Calculated properties

Compound	Symmetry	Case	Method	Remark	Result
cubic NbMoRuCo	F-43m, #216	uniaxial strain ∥ [111]: -1.2%	DFT (r2SCAN)	doubtful	volume 14.7 Å³/atom
tetragonal MnFe4Al3	P4/mmm, #123	-	hybrid DFT (HSE06)	doubtful: it relaxed to a cell whose proportions differ from the given one's by over 8%	calculated band gap 0.00 eV
monoclinic Ga2AlBN4	Pm, #6	-	MACE-MPA-0 (machine-learned potential)	-	lowest optical phonon at the zone centre (negative if imaginary) -247.6 cm⁻¹
triclinic C10H18Br2N4Te2Sn	P-1, #2	-	HSE06+D3(BJ)	-	calculated band gap 3.47 eV